Calculated properties

formula & space group & case & method & remark & result \\
\hline
wurtzite InAs & - & -1% uniaxial strain along [11-20] & LDA & - & frequency of the lowest Γ-point optical mode (negative values denote imaginary frequencies) 38.45 cm^-1 \\
AuRhSe2 & R-3m & - & r2SCAN & doubtful: two programs disagree under PBEsol & atomic volume 22.0 A^3/atom \\
trigonal Sn$_{3}$Se$_{4}$Te$_{2}$ & No. 156 & at 2 GPa & rVV10 & doubtful: it relaxed to a cell whose proportions differ from the given one's by over 8%; without LO-TO splitting & maximum zone-center phonon frequency (no LO-TO splitting) 184 cm^-1 \\
trigonal GeTe & No. 156 & - & LDA (VWN) & - & density of electronic states g(E) within roughly 0.2 eV on either side of the Fermi level 0.152 states/eV per atom; mean Fermi velocity ⟨v$_{F}$⟩ 4.862 10⁵ m/s \\
FrBiN₂ & Fd3̄m, cubic & - & PBEsol & without LO-TO splitting & maximum zone-center phonon frequency (no LO-TO splitting) 754 cm^-1 \\
trigonal BeCd$_{2}$Se$_{3}$ & No. 156 & - & AM05 & - & m$_{e}$* 0.11 m_0 \\
orthorhombic K$_{3}$RbCl$_{4}$F$_{4}$ & No. 38 & - & SevenNet-l3i5 (machine-learned potential) & - & atomic volume 24.3 A^3/atom \\
rhombohedral Pb$_{5}$S$_{3}$Se$_{2}$ & No. 166 & -4.5% uniaxial strain along [0001] & LDA & - & atomic volume 25.7 A^3/atom \\